crystal & case & theory & remark & E$_{TS}$(covered) − E$_{TS}$(clean), both relative to the gas phase [eV] \\
\hline
reaction Al(CH3)3* → Al(CH3)2* + CH3* on Al-terminated θ-CuAl2(001) precovered with 1.6 hfac per nm² & 1.83 nm² cell, hfac: hexafluoroacetylacetonate & RPBE//rev-vdW-DF2 & the barrier may be far too high, as the path may not begin at the reactant's lowest pose; the surface itself rearranges; the layer rearranges into a higher form than its reference, and a lower one may exist; the clean surface's cell may differ in width & 0.55 \\